Simulation summary

Formula  Space group  Functional  γ_surf [J m-2]
hexagonal HfRh₆SiP₃ (213̄1) surface  No. 174  r²SCAN  1.8